First-principles data

DFT (PBEsol) gives YGaAl₂N₄ (space group No. 111) (remark: without LO-TO splitting) a top zone-centre optical mode of 694 1/cm.